Simulation summary

H atom transfer from adsorbed AlH2I to the Al-terminated NiAl(100) surface, leaving AlHI* | harmonic transition-state theory on rev-vdW-DF2 (remark: this method missed its lab check on barriers) | log10 of the forward rate constant in s⁻¹ (200 °C): 9.4 | log10 of the forward rate constant in s⁻¹ (300 °C): 10.2 | log10 of the forward rate constant in s⁻¹ (400 °C): 10.7 | log10 of the backward rate constant in s⁻¹ (300 °C, per site at unit coverages): 8.9 | log10 of the reaction probability per collision from the gas (300 °C): 0.0
ordered Mg0.5Zn0.5Se (P-4m2), ruthenium interstitial, ordered phase of the alloy | DFT-HSE06 | distance from the Ru atom to its nearest neighbour, Se (charge +2): 2.67 Å | distance from the Ru atom to its nearest neighbour, Zn (charge +1): 2.63 Å | distance from the Ru atom to its nearest neighbour, Zn (charge 0): 2.55 Å
Ge(100)-p(2×2) (clean, buckled dimers), band of the antisymmetric C-H stretch of CH3 bonded to N (the higher in wavenumber of 2 such; 11 modes per cell) at the reacting site after the step Hf(NMe2)4 → Hf(NMe2)3* + NMe2*, A_cell = 1.3 nm² | DFT-PBEsol (remark: not checked against measurements; another conformer than in r2SCAN+rVV10; the product may have lower forms) | infrared intensity (per cell, field normal to the surface): 34 km/mol
HfF4(100), reaction Hf* + F* + NH3(g) → Hf(NH2)* + HF(g) at a top Hf atom (originally bonded to 6 F), 1.52 nm² cell | rev-vdW-DF2//r²SCAN+rVV10 (remark: not checked against measurements) | reaction energy of the ligand's uptake: 0.71 eV
a single In adatom at a close-packed step of Ni(100) | transition-state theory on r²SCAN+rVV10 with RPBE's prefactor (remark: this method missed its lab check on barriers) | rate per path of hopping on the terrace (25 °C): 4.7e+06 s⁻¹ | rate per path of hopping on the terrace (100 °C): 6.3e+07 s⁻¹ | rate per path of hopping on the terrace (250 °C): 1.2e+09 s⁻¹ | rate per path of hopping on the terrace (400 °C): 6.3e+09 s⁻¹
InGaZnO4 (R3m) with Ti on 25% of the Zn sites (3.1×10²¹ cm⁻³), crystal with Ga and Zn in separate layers, periodic array of neutral dopants, at the undoped r2SCAN lattice, site symmetry m, no spin-orbit coupling | LAK on r²SCAN geometries (remark: not checked against measurements; another form is close in energy, and other methods may prefer it; the valence band edge is ill-defined) | shift on doping of the fourth-lowest level into which the valence band edge splits (majority spin): -0.456 eV | spectral weight of the fourth-lowest level into which the valence band edge splits (majority spin): 38 % | shift on doping of the fifth-lowest level into which the valence band edge splits (majority spin): 5.234 eV | spectral weight of the fifth-lowest level into which the valence band edge splits (majority spin): 19 %
AlN (aluminium nitride), oxygen-oxygen pair (O_N–O_N), defect charge 0, C1 point symmetry | DFT-r2SCAN | mean distance from O to 3 Al neighbours (for the defect's O with the shorter distance to its nearest Al): 1.810 Å | mean distance from O to 3 Al neighbours (for the defect's O with the longer distance to its nearest Al): 1.854 Å | net spin moment: 0 μB
N vacancy near the interface of Si3N4 on the polar faces of Al0.25Ga0.75N, 1.5 Å into the a-Si3N4 layer from interface 1 with the (0001) metal face of Al0.25Ga0.75N, bonded to 1 Ga and 2 Si | DFT-HSE06 (remark: one site in one model; shallow levels aren't counted; the defect moves or rebonds away from this site) | stable charge with the Fermi level at the VBM of Al0.25Ga0.75N: 1 e | stable charge with the Fermi level at the CBM of Al0.25Ga0.75N: -1 e
amorphous InGaZnO_x (In/Ga/Zn molar ratio 2/1/3), Zn atom (bonded to 4 O; 2.90 Å from the defect) at interstitial H (charge +1; as a hydroxyl; nearest metals Zn at 2.4 Å, In at 2.7 Å, In at 2.7 Å, Zn at 2.9 Å and Zn at 3.0 Å) | HSE06 on r²SCAN geometries (remark: such values missed their lab check; a learned potential made the glass; the sign means little, as η is near 1) | quadrupole coupling C_Q of ⁶⁷Zn: 32.7 MHz
Si2N2O (disilicon dinitride oxide) (Cmc2_1), silicon-site chromium, net spin moment: 2 μB for charge 0, 3 μB for charge -1 | DFT-r2SCAN (remark: such energies were too low in their lab check) | vertical emission energy if radiative (electron capture at charge 0): 1.57 eV | vertical photoionization energy (electron release from charge -1): 3.70 eV | vertical emission energy if radiative (hole capture at charge -1): 1.93 eV | vertical photoionization energy (hole release from charge 0): 4.06 eV
clean anatase TiO2(101), surface Ti atom (bonded to 5 O, and to Cl of the adsorbate; 0.8 Å below the adsorbate-free surface's top heavy atom; one of 3 alike) beside intact adsorbed HfCl4, θ = 0.86 nm⁻² | r²SCAN+rVV10 | shortest bond length Ti-O: 1.84 Å | longest bond length Ti-O: 2.01 Å | bond length Ti-Cl (to the adsorbate): 2.48 Å
the aqueous cleavage of the Si-O bond of Si(OSiH3)(OH)2-OSiH3 (a cluster model of SiO2) by H3PO4, 6 further explicit waters, etchant at 1 mol/L, associative path | LC-ωPBE-D3(BJ)/SMD//B3LYP-D4 (remark: this method missed its lab check) | Gibbs energy of the product complex relative to the separated reactants (25 °C): 30.4 kJ/mol